Simulation summary

Task: estimate the r2SCAN result for an O atom (bonded to 2 In and 2 Zn; to 3 In and 2 Zn without the defect; 2.88 Å from the defect) at an O vacancy (charge 0; the missing O was bonded to 1 In and 3 Zn; nearest metals Zn at 1.7 Å, Zn at 1.9 Å, In at 2.2 Å, Zn at 2.4 Å and Zn at 3.1 Å) in amorphous In-Zn oxide (In:Zn = 1:3) (remark: such values missed their lab check; a learned potential made the glass; it may ionize in a larger cell).
Answer: ¹⁷O quadrupolar coupling constant C_Q 1.30 MHz and EFG asymmetry parameter η 0.26

Task: estimate the HSE06 on r²SCAN geometries result for an O atom (neighbours Zn at 1.94 Å (which has 3 O), Zn at 2.03 Å (4 O), Zn at 2.04 Å (4 O), In at 2.10 Å (5 O); 1.7 Å from the defect) at an O vacancy (charge +2; the missing O was bonded to 1 In and 3 Zn; nearest metals Zn at 2.0 Å, Zn at 2.2 Å, Zn at 2.5 Å, In at 2.6 Å and Zn at 3.4 Å) in amorphous indium zinc oxide with an atomic In:Zn ratio of 1:1 (remark: such values missed their lab check; a learned potential made the glass).
Answer: ¹⁷O quadrupolar coupling constant C_Q -2.40 MHz and EFG asymmetry parameter η 0.57

Q: What does r2SCAN give for an O atom (bonded to 1 In, 2 Ga and 1 Zn at 1.89 to 2.42 Å) in underdense amorphous InGaZnO$_4$ of density 5.24 g/cm³ (defect-free quenched configuration #2) (remark: such values missed their lab check; a learned potential made the glass)?
A: The ¹⁷O quadrupolar coupling constant C_Q is -2.66 MHz and the EFG asymmetry parameter η is 0.50.

Task: estimate the HSE06 on r²SCAN geometries result for an O atom (bonded to 3 In and 1 Zn at 2.04 to 2.25 Å) in amorphous indium zinc oxide with an atomic In:Zn ratio of 1:2 (defect-free quenched configuration #1) (remark: such values missed their lab check; a learned potential made the glass).
Answer: ¹⁷O quadrupolar coupling constant C_Q -2.78 MHz